Calculated properties

an YHOSe(100) slab (space group No. 11) (d_slab = 5.1 Å) was studied in HSE06, where its film thickness (nucleus to nucleus) equals 3.623 angstrom and its minimum distance between any two atoms equals 0.965 angstrom.

A neutral N vacancy (site 4 of 6) in ScGa4AlN6 (space group P3m1) (36-atom cell) was studied in PBEsol, where its calculated width of the largest electronic gap close to E_F equals 1.190 eV and its calculated E_LUMO − E_HOMO equals 0.237 eV.

Within LDA, a CdSbO2Cl(010) slab (space group No. 11) (d_slab = 6.0 Å) is found to have an E_vac − E_CBM of 3.56 eV.

Within LDA, Sn substituting for Sc in BaScO3 (space group Pm-3m) (1 in 8) is found to have a DOS near E_F (about ±0.4 eV) of 0.914 states/eV per atom.